First-principles data

Crystal & System & Functional & Shortest Ru–Mo interatomic distance [angstrom] & Q$_{Bader}$ of solute Ru [e] & Change in grain boundary normal expansion with respect to the clean boundary [angstrom] \\
\hline
Ru-doped Σ19 (116)[1$\bar{1}$0] symmetric tilt grain boundary of bcc Mo & Mo-site substitution, solute areal density 1.63 nm⁻² & r²SCAN & 2.52 & -1.04 & -0.06 \\